DFT results

Task: estimate the r2SCAN+rVV10 result for an MFM capacitor at V = 0 (film: Pca21 Hf0.5Zr0.5O2 (001), both electrodes: Mo (110)) (8 cation planes thick, ordered alloy, bcc Mo strained to fit the film, abrupt single-domain model, polarization counted from cubic fluorite, polarized from bottom to top, with one O vacancy between cation planes 2 and 3 from the bottom, on a site that is threefold in the bulk, one per 79 Å², neutral cell) (remark: not checked against measurements).
Answer: vacancy formation energy (relative to O2 at 0 K, uncorrected) 6.60 eV, number of electrons that the defect gives the bottom electrode's own atoms (Bader) 0.36 and number of electrons that the defect gives the top electrode's own atoms (Bader) 0.08